| formula | symmetry | case | theory | remark | result |
|---|---|---|---|---|---|
| Ru2GeSi | Pmn2_1 | - | PET-OMat-S (machine-learned potential) | without LO-TO splitting | highest-frequency Γ mode without LO–TO splitting 383 1/cm |
| Ti4HfCN4 | R3m | - | AM05 | - | N(E) within ~0.2 eV of EF 0.359 states/eV per atom |
| MnNi2Cu2 | I4/mmm | - | PET-OMat-S (machine-learned potential) | - | bulk modulus 127 GPa |
| MoC | P6_3/mmc | - | PBE | doubtful | average electron speed at the Fermi level 3.589 10⁵ m/s |
| Al7As4Sb3 | R3m | biaxial ε∥ = +1%, (0001) plane | PBE | - | a 4.246 angstrom; lattice parameter c 71.81 angstrom; theoretical density 3.795 g/cc; mean nearest-neighbor separation 2.542 angstrom; shortest Al nearest-neighbour distance 2.488 angstrom; distance from aluminum to the furthest atom in its first coordination sphere 2.686 angstrom |
| TaAl2 | P6_222 | - | LDA (VWN) | - | N(E) within ~0.2 eV of EF 0.701 states/eV per atom |
| SnGeBi4Te8 | - | sheet, +2% uniaxial strain in its plane, at right angles to a shortest lattice vector, other dimensions held | optB86b-vdW | doubtful: the gap is so narrow that the bands may be crossed or inverted | calculated minimum direct band gap 0.429 eV |
| GaAl | Pm-3m | - | PBE | - | theoretical density 4.497 g/cc; mean nearest-neighbor separation 2.852 angstrom; a 3.293 angstrom; shortest interatomic distance involving Ga 2.852 angstrom |